DFT results

tetragonal (P42/nmc) phase of ZrO2 doped with Pr on 12.5% of cation sites, with 3.12% of the O sites vacant for charge compensation, fully relaxed Zr28Pr4O62 supercell, one special quasi-random structure by HSE06 hybrid DFT (remark: not checked against measurements) → ε∞ (mean) 4.63
(Al, Ta)-codoped t-Hf0.5Zr0.5O2 (P42/nmc) with dopants on 6.25% and 6.25% of cation sites, respectively, εxx = εyy = 0% referred to the polar phase's (001) plane, this phase's own lowest-energy orientation, one SQS realization, Hf14Zr14Al2Ta2O64 by DFT-LDA (remark: not checked against measurements; the tetragonal cell is distorted, and is tetragonal only on average) → ε∞ (mean) 5.27